Calculated properties

formula & symmetry & functional & avg. distance from Sn to its 2 NNs [Å] & avg. distance from Si to its 2 NNs [Å] \\
\hline
Sc$_6$Zn$_6$SnSi$_2$ & C2/m, #12 & DFT-r2SCAN & 2.712 & 2.630 \\
Sc$_6$Zn$_6$Sn$_2$Si & C2/m, #12 & DFT-r2SCAN & 2.737 & 2.653 \\